Ga4Sb3P [P-43m, cubic], +0.5% biaxial strain in the (001) plane by optB88-vdW → mean density of states in a window of roughly ±0.2 eV centred on E_F 0.021 states/eV per atom
Hg2BiCl [R3m, rhombohedral] by PBE+D4 → average volume per atom 35.4 Å^3/atom
Hf2NbTiO8 [P-42m, tetragonal], +1.6% uniaxial strain along [001] by GGA-PBE (remark: doubtful) → mean density of states in a window of roughly ±0.4 eV centred on E_F 0.203 states/eV per atom, spin polarization ratio near the Fermi energy 48.68 %
MgCd2SSe2 [Imm2, orthorhombic], -3.6% biaxial strain in the (001) plane by GGA-PBE → distance from selenium to the furthest atom in its first coordination sphere 2.648 Å, strain perpendicular to the (001) plane 4.858 %
SiGe7 [Pmm2], +2.25% shear strain between [100] and [010] by r²SCAN (remark: without LO-TO splitting) → highest optical phonon frequency at Γ 397 cm^-1
ScNbN2O [Cmmm], +1% uniaxial strain along [010] by HSEsol → calculated lowest direct band-gap energy E_dir 2.666 eV
tetragonal zirconium oxide, at 3 GPa by HSE03 → calculated bandgap 5.45 eV [measured: ZrO2 (tetragonal, P42/nmc) at ambient pressure: band gap 5.8 eV]
Sn2SSe, ultrathin sheet, on the lattice of Ge2SSe by GGA-PBEsol → VBM depth below vacuum 4.22 eV